Computed values

compound, space group, system, functional, remark, result
HfAu5, Cmmm, -, DFT (r2SCAN), -, volume 18.1 Å³ per atom
Hf4 S3 Se3 Te2, "P1, No. 1", "neutral Te-on-Se antisite (site 2 of 3), 24-atom cell", DFT (r2SCAN), -, D(E) averaged from about 0.4 eV below to about 0.4 eV above E_F 0.174 states/eV per atom
ordered Ta0.375Nb0.625, "P4/mmm, No. 123", "neutral Ta vacancy defect (site 2 of 2), 32-atom cell, Nb-rich", DFT (r2SCAN), -, formation enthalpy 3.01 eV
Ag6 Cs1 Rb1 S4, "C2/m, No. 12", -, MACE-MPA-0 (machine-learned potential), -, Debye characteristic temperature from elastic data 116.0 K
NiAs-type nickel polonide (10-10) surface, -, 3.6 Å film, hybrid DFT (HSE06), -, calculated bandgap energy 0.00 eV
Mn2 S4 Sn1, "Cmmm, No. 65", "P atom occupying a S lattice site (5-fold site), 1 in 16", r2SCAN+rVV10, doubtful, cell spin magnetic moment 0.062 μB; largest local magnetic moment (spin contribution) 4.402 μB
Al1 B2 In1 P4, "Pmm2, No. 25", "neutral P vacancy defect (site 1 of 3), 32-atom cell, from the pure elements", DFT (r2SCAN), -, formation enthalpy 2.58 eV
Cu2 Lu1 Si2 (100) surface, "I4/mmm, No. 139", 7.7 Å film, DFT (r2SCAN), -, ⟨d_NN⟩ 2.441 angstrom; z_max − z_min of the slab's atomic positions 6.146 angstrom; closest atom–atom distance 2.304 angstrom
Cu1 P1 S1 (010) surface, "Pnma, No. 62", 5.3 Å film, DFT (LDA), doubtful: it includes the strain energy of another functional's geometry, surface energy per unit area 0.59 J/m²
Pd1 Pt6 Sn1, "P4/mmm, No. 123", -, hybrid DFT (HSE06), -, D(E) averaged from about 0.4 eV below to about 0.4 eV above E_F 0.726 states/eV per atom
O6 Si2 W1, "C2/c, No. 15", "Fe atom occupying a W lattice site, 1 in 4", PBEsol+U, -, cell spin magnetic moment 4 μB; largest local magnetic moment (spin contribution) 4.045 μB
CuI2O6, P21, "N substituting for O (site 3 of 6), 1 in 24", HLE16, "doubtful: the moment doesn't fit the electron count, so bands are partly filled on this k-mesh", cell spin magnetic moment 2.012 μB; largest local magnetic moment (spin contribution) 1.031 μB
NbCo, P63/mmc, "(10-10) surface, 4.3 Å film", hybrid DFT (HSE06), doubtful, work function 4.02 eV
Ga3 Mg3 Ru2, "P-62m, No. 189", "Co atom occupying a Ru lattice site, 1 in 6", WC, doubtful: it includes the strain energy of another functional's geometry, substitutional energy 0.41 eV
La2 O5 Zr1, "Cmcm, No. 63", "Y atom occupying a La lattice site, 1 in 8", DFT (r2SCAN), -, substitutional energy -0.36 eV
Ta2VRu5, Pbam, "Hf substituting for V, 1 in 4", DFT (PBEsol), -, substitutional energy -0.12 eV
magnesium orthovanadate, "Cmce, No. 64", "Hf atom occupying a vanadium lattice site, 1 in 4", r2SCAN+D3(BJ), -, substitutional energy 0.50 eV
Pt2 Se8 Sn1 Ti1, "P-1, No. 2", "Sb atom occupying a Se lattice site (site 4 of 4), 1 in 16", r2SCAN+rVV10, -, D(E) averaged from about 0.4 eV below to about 0.4 eV above E_F 0.253 states/eV per atom
Al3 Cr1, -, "(0001)-cut slab, about 9 Å thick, with In for the outermost Al", HSE12s, -, net magnetic moment μ 0.89 μB per atom
aluminium tetraoxycarbide, "Cmc21, No. 36", "Pt atom occupying an Al lattice site (site 1 of 3), 1 in 24", DFT (PBEsol), -, cell spin magnetic moment 1 μB; largest local magnetic moment (spin contribution) 0.211 μB
Li1 Na1 Se2 Zn1, "C2/m, No. 12", -, optPBE-vdW, -, calculated bandgap energy 1.76 eV
nickel aluminum oxide, "I41/amd, No. 141", "Bi atom occupying a Ni lattice site, 1 in 4", WC, doubtful: it includes the strain energy of another functional's geometry, substitutional energy 1.24 eV
In1 K1 S1, "Cmcm, No. 63", -, PET-OMAD-S (machine-learned potential), -, frequency of the lowest Γ-point optical mode (negative values denote imaginary frequencies) 46.09 cm-1
CsPdBr3, C2/m, -, DFT (PBEsol), -, orientationally averaged effective hole mass (harmonic average) 1.978 m_e; G_Hill 3.55 GPa; modulus of elasticity (Hill average) 9.39 GPa; Hill-averaged Poisson ratio 0.322; longitudinal wave velocity of the polycrystalline aggregate 1.746 km s⁻¹